Computed values

crystal & symmetry & system & experiment & method & result \\
\hline
Mn1 O4 V1 & Cmmm & - & - & DFT (r2SCAN) & density 4.922 g/cm³; mean distance to the nearest neighbour 1.903 Å; lattice constant a 6.277 Å; lattice constant b 6.326 Å; lattice constant c 2.886 Å; mean distance from the Mn site to its 6 nearest neighbours 1.907 Å \\
Cu1 Mn1 Pt6 & I4/mmm & - & - & DFT (PBEsol) & density 18.65 g/cm³; mean distance to the nearest neighbour 2.723 Å; lattice constant a 5.475 Å; lattice constant c 7.659 Å; mean distance from the Cu site to its 12 nearest neighbours 2.728 Å \\
Zr6Sn3N2 & C2/m & - & - & DFT (r2SCAN) & density 7.263 g/cm³; mean distance to the nearest neighbour 2.472 Å; lattice constant a 5.791 Å; lattice constant b 10.06 Å; lattice constant c 7.548 Å; β of the conventional cell 104.4 ° \\
As1 Pb1 Se1 & Pnna & - & - & r2SCAN+rVV10 & density 6.890 g/cm³; mean distance to the nearest neighbour 2.655 Å; lattice constant a 7.167 Å; lattice constant b 9.650 Å; lattice constant c 10.07 Å; mean distance from the Pb site to its 4 nearest neighbours 2.973 Å \\
L21 MnCo$_2$Ge & - & -0.8% (001) biaxial strain & - & DFT (r2SCAN) & density 8.931 g/cm³; mean distance to the nearest neighbour 2.456 Å; shortest distance from Ge to its first shell of neighbours 2.456 Å; longest distance from Ge to its first shell of neighbours 2.456 Å; strain normal to the (001) plane 0.880 % \\
Mn2 Se4 Si1 & I$\bar{4}$2m & - & Mn2 Se4 Si1 (orthorhombic, Pnma): density = 4.66 g/cm³ (X-ray density) & DFT (PBEsol) & density 4.524 g/cm³; mean distance to the nearest neighbour 2.340 Å; lattice constant a 5.624 Å; lattice constant c 10.53 Å; mean distance from the Si site to its 4 nearest neighbours 2.294 Å \\
Ga2 In2 N5 Y1 & Immm & - & - & DFT (r2SCAN) & density 7.425 g/cm³; mean distance to the nearest neighbour 2.199 Å; lattice constant a 3.177 Å; lattice constant b 4.671 Å; lattice constant c 15.91 Å; mean distance from the Y site to its 6 nearest neighbours 2.367 Å \\
Pb3 S4 Zn1 & Pmm2 & - & - & DFT (r2SCAN) & density 6.628 g/cm³; mean distance to the nearest neighbour 2.589 Å; lattice constant a 4.117 Å; lattice constant b 11.38 Å; lattice constant c 4.358 Å; mean distance from the Zn site to its 4 nearest neighbours 2.428 Å \\
Ba3 Ca1 Te4 & P4/mmm & - & - & hybrid DFT (HSE06) & density 4.856 g/cm³; mean distance to the nearest neighbour 3.354 Å; lattice constant a 4.893 Å; lattice constant c 13.75 Å; mean distance from the Te site to its 6 nearest neighbours 3.452 Å \\
Co1 Ti2 & I4/mcm & - & - & DFT (r2SCAN) & density 5.816 g/cm³; mean distance to the nearest neighbour 2.515 Å; lattice constant a 5.841 Å; lattice constant c 5.178 Å; mean distance from the Co site to its 10 nearest neighbours 2.530 Å \\
Co5 Pt1 & P$\bar{6}$2m & - & - & DFT (PBEsol) & density 12.07 g/cm³; mean distance to the nearest neighbour 2.488 Å; lattice constant a 4.385 Å; lattice constant c 4.046 Å; mean distance from the Pt site to its 12 nearest neighbours 2.531 Å \\
MnCo2Al & Fm-3m & -1.6% biaxial strain in the (110) plane & - & DFT (PBEsol) & density 7.632 g/cm³; mean distance to the nearest neighbour 2.396 Å; shortest distance from Al to its first shell of neighbours 2.397 Å; longest distance from Al to its first shell of neighbours 2.437 Å; strain normal to the (110) plane 0.957 % \\
B3 N4 Sb1 & Cm & - & - & rev-vdW-DF2 & density 3.788 g/cm³; mean distance to the nearest neighbour 1.532 Å; lattice constant a 7.578 Å; lattice constant b 2.648 Å; lattice constant c 9.283 Å; β of the conventional cell 98.41 ° \\
Fe$_2$Si (diiron silicide) & P4/mmm & spins antiparallel between neighbouring (110) planes & Fe2Si (phase not stated): density = 7 g/cm³ & DFT (PBEsol) & density 7.478 g/cm³; mean distance to the nearest neighbour 2.354 Å \\
Ca8Bi3PO2 & Amm2 & - & - & hybrid DFT (HSE06) & density 4.686 g/cm³; mean distance to the nearest neighbour 2.654 Å; lattice constant a 6.604 Å; lattice constant b 6.603 Å; lattice constant c 16.43 Å; mean distance from the P site to its 9 nearest neighbours 3.173 Å \\
F6 W1 Y1 & Fm$\bar{3}$m & - & - & DFT (r2SCAN) & density 4.284 g/cm³; mean distance to the nearest neighbour 2.060 Å; lattice constant a 8.432 Å; mean distance from the Y site to its 6 nearest neighbours 2.173 Å \\
Al2 K1 O6 Ta1 & R$\bar{3}$ & - & - & hybrid DFT (HSE06) & density 5.105 g/cm³; mean distance to the nearest neighbour 1.906 Å; lattice constant a 5.352 Å; lattice constant c 14.56 Å; mean distance from the K site to its 6 nearest neighbours 2.596 Å \\
Ag1 Fe2 Mg3 & P4/mmm & - & - & DFT (PBEsol) & density 5.188 g/cm³; mean distance to the nearest neighbour 2.752 Å; lattice constant a 2.815 Å; lattice constant c 11.81 Å; mean distance from the Mg site to its first shell of neighbours 2.849 Å \\
S2 Te4 V3 & P3m1 & spins antiparallel between neighbouring (11$\bar{2}$0) planes & - & rev-vdW-DF2 & density 6.011 g/cm³; mean distance to the nearest neighbour 2.584 Å \\
SnCl$_2$ (stannous chloride) & P6$_3$mc & - & SnCl2 (phase not stated): density = 3.95 g/cm³ (orthorhombic) & rVV10 & density 3.535 g/cm³; mean distance to the nearest neighbour 2.898 Å; lattice constant a 4.333 Å; lattice constant c 10.96 Å; mean distance from the Sn site to its 4 nearest neighbours 2.897 Å \\
Cd1 Fe3 O4 & R$\bar{3}$m & - & - & DFT (PBEsol) & density 6.841 g/cm³; mean distance to the nearest neighbour 2.189 Å; lattice constant a 6.004 Å; lattice constant c 8.024 Å; mean distance from the Fe site to its 6 nearest neighbours 2.189 Å \\
Ag4 Ni7 & C2/m & - & - & DFT (r2SCAN) & density 9.777 g/cm³; mean distance to the nearest neighbour 2.490 Å; lattice constant a 17.04 Å; lattice constant b 2.658 Å; lattice constant c 6.712 Å; β of the conventional cell 109.7 ° \\
Re1 S2 Se2 Sn1 & P$\bar{3}$m1 & - & - & rev-vdW-DF2 & density 6.740 g/cm³; mean distance to the nearest neighbour 2.563 Å; lattice constant a 3.610 Å; lattice constant c 11.50 Å; mean distance from the Re site to its 6 nearest neighbours 2.548 Å \\
Ca1 O6 Sr1 Ti2 & P4/mmm & - & - & DFT (r2SCAN) & density 4.520 g/cm³; mean distance to the nearest neighbour 2.096 Å; lattice constant a 3.886 Å; lattice constant c 7.769 Å; mean distance from the Ca site to its 12 nearest neighbours 2.728 Å \\
Hf4NiAs & P4/mcc & - & - & DFT (r2SCAN) & density 12.67 g/cm³; mean distance to the nearest neighbour 2.697 Å; lattice constant a 6.435 Å; lattice constant c 5.366 Å; mean distance from the As site to its 10 nearest neighbours 2.799 Å \\
C5 Pb2 Si5 Sn2 & R3m & - & - & DFT (r2SCAN) & density 5.911 g/cm³; mean distance to the nearest neighbour 2.049 Å; lattice constant a 3.253 Å; lattice constant c 78.40 Å; mean distance from the Pb site to its 4 nearest neighbours 3.141 Å \\
Ga2 N1 Sb1 & P3m1 & at 15 gigapascals & - & DFT (r2SCAN) & density 7.151 g/cm³; mean distance to the nearest neighbour 2.081 Å; shortest distance from N to its first shell of neighbours 1.879 Å; longest distance from N to its first shell of neighbours 1.935 Å; change in volume -16.29 % \\
TaPt4SSe9 & P3m1 & - & - & r2SCAN+rVV10 & density 8.644 g/cm³; mean distance to the nearest neighbour 2.515 Å; lattice constant a 3.668 Å; lattice constant c 28.10 Å; mean distance from the Ta site to its 6 nearest neighbours 2.580 Å \\
Cu1 Ga2 P1 Se2 & I$\bar{4}$m2 & - & - & DFT (r2SCAN) & density 5.097 g/cm³; mean distance to the nearest neighbour 2.380 Å; lattice constant a 3.898 Å; lattice constant c 16.80 Å; mean distance from the P site to its 4 nearest neighbours 2.365 Å \\
Hf4 Ni3 & P6/mmm & - & - & DFT (r2SCAN) & density 13.01 g/cm³; mean distance to the nearest neighbour 2.634 Å; lattice constant a 4.998 Å; lattice constant c 5.252 Å; mean distance from the Hf site to its first shell of neighbours 2.997 Å \\
KGeBiI6 & P312 & - & - & hybrid DFT (HSE06) & density 4.322 g/cm³; mean distance to the nearest neighbour 3.088 Å; lattice constant a 7.817 Å; lattice constant c 7.856 Å; mean distance from the K site to its 6 nearest neighbours 3.594 Å \\
Cd8Se3Te5 & P3m1 & - & - & DFT (r2SCAN) & density 5.609 g/cm³; mean distance to the nearest neighbour 2.737 Å; lattice constant a 4.526 Å; lattice constant c 29.61 Å; mean distance from the Cd site to its 4 nearest neighbours 2.775 Å \\